| crystal | case | functional | remark | result |
|---|---|---|---|---|
| Si(100)-(2×1), with one F on each dimer atom | C atom (in CH3AlCl; bonded to 3 H and Al) of reacted AlMe2Cl (split into CH3AlClF (with F from the slab, on F) and CH3 (on Si)), coverage 0.85 per nm² | r2SCAN+rVV10 | other products may be lower | d(C–H) 1.09 Å; d(C–Al) 1.92 Å; z − z(top heavy atom of the adsorbate-free surface) 2.4 Å |
| (101) face of alpha-cristobalite SiO2 carrying 4.9 hydroxyls per square nanometre as single silanols | C atom (in C4H9AlO; bonded to H, O and 2 C) of the adsorbed product of the step O-AlMe(OiPr)* + H → O-Al(OiPr)(CH2)* + H2 (earlier: AlMe2(OiPr) monomer binds at O-H and loses Me as CH4), adsorption density 0.61 nm⁻² | r2SCAN+rVV10 | the product may have lower forms | d(C–H) 1.10 Å; d(C–O) 1.43 Å; bond length d(C-C) 1.52 Å; z − z(top heavy atom of the adsorbate-free surface) 2.2 Å |
| Ru(0001) slab with H adatoms in threefold fcc sites at full monolayer coverage | C atom (in C11H24HfN3, which has no bond to the surface; bonded to H, 2 C and Hf; one of 5 alike) of reacted HfCp(NMe2)3 (turned into C11H24HfN3 (with H from the slab, with no bond to the surface)), adsorption density 0.99 nm⁻² | r2SCAN+rVV10 | other products may be lower | d(C–H) 1.08 Å; bond length d(C-C) 1.42 Å; d(C–Hf) 2.48 Å; z − z(top heavy atom of the adsorbate-free surface) 5.3 Å |
| bare, unpassivated (110) NiAl | C atom (bonded to H and 2 C; one of 4 alike) of intact adsorbed benzotriazole, adsorption density 1.08 nm⁻² | r2SCAN+rVV10 | - | d(C–H) 1.08 Å; shortest C–C bond 1.38 Å; longest C–C bond length 1.39 Å; z − z(top heavy atom of the adsorbate-free surface) 3.8 Å |
| amorphous Al2O3 with 7.2 OH groups/nm² | C atom (bonded to 2 H, C and Si) of intact adsorbed Si(nPr)Cl3, adsorption density 0.90 nm⁻² | r2SCAN+rVV10 | one small patch, and a learned potential made the glass; the surface is metastable, as it has a lower form; at best metastable, as a reacted form is lower; a bond of the surface opens | d(C–H) 1.09 Å; bond length d(C-C) 1.53 Å; d(C–Si) 1.87 Å; z − z(top heavy atom of the adsorbate-free surface) 2.0 Å |
| adsorbate-free wurtzite-type ZnO(10-10) | C atom (in C6H18HfN3; bonded to 3 H and N; one of 6 alike) of the adsorbed product of the step Hf(NMe2)4 → Hf(NMe2)3* + NMe2*, adsorption density 0.75 nm⁻² | r2SCAN+rVV10 | the product may have lower forms | d(C–H) 1.10 Å; d(C–N) 1.45 Å; z − z(top heavy atom of the adsorbate-free surface) 3.6 Å |
| clean Cu(111) | C atom (bonded to 3 H and C) of intact adsorbed Si(nPr)(OMe)3, adsorption density 0.67 nm⁻² | r2SCAN+rVV10 | - | d(C–H) 1.09 Å; bond length d(C-C) 1.52 Å; z − z(top heavy atom of the adsorbate-free surface) 4.1 Å |
| bare, unpassivated (100) TiN | C atom (bonded to H and 2 C) of intact adsorbed acetylacetone (enol), adsorption density 0.86 nm⁻² | r2SCAN+rVV10 | - | d(C–H) 1.09 Å; shortest C–C bond 1.37 Å; longest C–C bond length 1.48 Å; z − z(top heavy atom of the adsorbate-free surface) 2.5 Å |